Calculated properties

According to r2SCAN+rVV10, the reaction Cl* + MoO2Cl2 → MoO2Cl3* (bound by one of its O in the place of that Cl) on Cl-covered m-HfO<sub>2</sub>(-111) (terminal: 2.3 nm⁻², bridging: 6.9 nm⁻²) (slab cell with a surface area of 1.31 nm²) (remark: includes the strain of a crowded layer) has a Bader charge on the reacting Hf atom in the transition state of 2.69 e, a Bader charge on the reacting Cl atom in the transition state of -0.67 e, a Bader charge on the reacting Mo atom in the transition state of 2.48 e and a Bader charge on the reacting O atom in the transition state of -0.87 e.